Simulation summary

compound & symmetry & functional & result \\
\hline
Sc3Ni4Si4 & Immm & r2SCAN, with independent particles & film k at 193 nm 2.03; film n at 193 nm 1.94; film thickness required to reach an optical density of 3 at 193 nm 52 nm \\
Gd2Co5B4 & Fmmm & r2SCAN, with independent particles & film k at 193 nm 1.86; film n at 193 nm 1.97; film thickness required to reach an optical density of 3 at 193 nm 57 nm \\
Sc2Ni2Zn & Immm & r2SCAN, with independent particles & film k at 193 nm 1.70; film n at 193 nm 1.00 \\
C15 TiCo2 & Fd-3m & r2SCAN, with independent particles & film k at 193 nm 2.10; film n at 193 nm 0.93; film thickness required to reach an optical density of 3 at 193 nm 54 nm \\
Sc2SiS & I4_1/amd & r2SCAN, with independent particles & film k at 193 nm 1.57; film n at 193 nm 1.80 \\
ScTi3N4 & R-3m & r2SCAN, with independent particles & film k at 193 nm 1.92; film n at 193 nm 2.38 \\
ReNi7 & Fm-3m & r2SCAN, with independent particles & film k at 193 nm 1.91; film n at 193 nm 1.51 \\
Ag5Au5Zn2 & C2/m & r2SCAN, with independent particles & film k at 193 nm 1.27; film n at 193 nm 1.28 \\